Simulation summary

Compound & System & Functional & Minimum F-Ga bond distance at the defect in the 72-site cell with one k-point [Å] & Bond length r(F–Ga) (2nd shortest at the defect centre, 72-site simulation cell, one k-point) [Å] & net spin magnetic moment [Bohr magnetons] \\
\hline
gallium nitride (GaN) & F_i–F_i, charge state -2, Cs symmetry & r²SCAN & 1.918 & 1.925 & 0 \\